{"compound": "YTiSi", "space_group": "#129", "system": "neutral Y-site vacancy (V_Y), Y-rich", "method": "DFT-r2SCAN", "defect formation energy [eV]": 3.67}
{"compound": "orthorhombic lanthanum scandate", "space_group": "#62", "system": "neutral Sc-site vacancy (V_Sc), Sc-rich", "method": "DFT-r2SCAN", "defect formation energy [eV]": 13.93}
{"compound": "CuGa2O(SeO3)3", "space_group": "#53", "system": "neutral Cu-site vacancy (V_Cu), Cu-rich", "method": "DFT-r2SCAN", "defect formation energy [eV]": 2.79}
{"compound": "rhombohedral perovskite lanthanum gallate", "system": "neutral O-site vacancy (V_O), O-rich", "method": "DFT-r2SCAN", "defect formation energy [eV]": 5.63}
{"compound": "Zn4TeSe2S", "space_group": "#121", "system": "neutral Zn-site vacancy (V_Zn), Zn-rich", "method": "DFT-r2SCAN", "defect formation energy [eV]": 3.35}
{"compound": "CdZnSi2As4", "space_group": "#82", "system": "neutral As-site vacancy (V_As), As-rich", "method": "DFT-r2SCAN", "defect formation energy [eV]": 2.59}
{"compound": "fluorite-type PtAl2", "space_group": "Fm-3m", "system": "neutral Pt vacancy, Pt-rich", "method": "DFT-r2SCAN", "defect formation energy [eV]": 3.97}
{"compound": "La5Ir2", "space_group": "#15", "system": "neutral La-site vacancy (V_La), site 8f at 0.22 0.06 0.33, La-rich", "method": "DFT-r2SCAN", "defect formation energy [eV]": 1.82}